First-principles data

Task: estimate the optB88-vdW result for arsenic(V) chloride (AsCl₅) (P2₁/c).
Answer: atomic volume 28.2 Å3/atom